Simulation summary

LaScPt$_{2}$Zn (space group I-4m2, No. 119) (+3% (001) biaxial strain) was studied in AM05, where its lowest ω$_{opt}$(Γ) (< 0 if imaginary) equals 75.80 cm^-1. AgCu (space group R-3m) was studied in optPBE-vdW, where its enthalpy of formation equals 0.12 eV per atom. Within DFT (PBEsol), SrAg$_{2}$PbCl$_{6}$ (space group R-3, No. 148) (uniaxially strained by +1.5% along [1-100]) is found to have a theoretical minimum vertical band gap of 3.269 eV. Cd$_{2}$GeSiAs$_{4}$ (space group I-4, No. 82) was studied in r2SCAN meta-GGA, where its lowest ω$_{opt}$(Γ) (< 0 if imaginary) equals 48.79 cm^-1, its direction-averaged lattice contribution to the thermal conductivity at 300 K equals 7.161 W/m·K, its in-plane (⊥ c) lattice thermal conductivity at 300 K equals 7.361 W/m·K, its c-axis κ$_{lat}$ at 300 K equals 6.762 W/m·K and its κ$_{l}$,avg (300 K, no isotope scattering) equals 7.264 W/m·K. CdLaAuGa (space group F-43m, No. 216) was studied in SCAN, where its average volume per atom equals 22.4 A^3/atom. CuGaSnTe$_{4}$ (space group I-4, No. 82) was studied in MACE-MPA-0 (machine-learned potential), where its bulk modulus K equals 28 GPa. CsCaLaBr$_{6}$ (space group P312, No. 149) was studied in r2SCAN meta-GGA, where its lattice parameter a equals 7.649 Å, its lattice parameter c equals 7.838 Å, its ρ equals 3.308 g/cm3 and its ⟨d$_{NN}$⟩ equals 2.992 Å. BaTiO3 (space group Amm2) (+2.25% shear strain between [001] and [010]) was studied in DFT (PBEsol), where its theoretical bandgap energy equals 2.01 eV. As measured, unstrained BaTiO3 (tetragonal perovskite) has a band gap of 3.2 eV (approximate value). Within GAM, TaNb$_{2}$MoCo$_{2}$ (space group Fmm2, No. 42) is found to have a near-Fermi-level density of states (DOS, window half-width ≈ 0.2 eV) of 0.972 states/eV per atom. In$_{2}$AlNAs$_{2}$ (space group I-4m2, No. 119) (-0.5% (001) biaxial strain) was studied in r2SCAN meta-GGA, where its average volume per atom equals 21.7 A^3/atom. Within DFT-LDA, PtSnTe$_{3}$S (space group P3m1, No. 156) (uniaxially strained by +1% along [11-20]) (remark: doubtful: it relaxed to a cell whose proportions differ from the given one's by over 8%) is found to have an average volume per atom of 24.1 A^3/atom. Cs$_{2}$La$_{2}$ZnCdTe$_{6}$ (space group Amm2, No. 38) was studied in DFT (PBEsol), where its average electronic part of the relative permittivity equals 6.592 and its long-wavelength refractive index n$_{∞}$ averaged over polarisation directions equals 2.567.